(210)-oriented BiSrLi surface (space group Pnma) | DFT (r2SCAN) | surface energy: 0.6 J/m²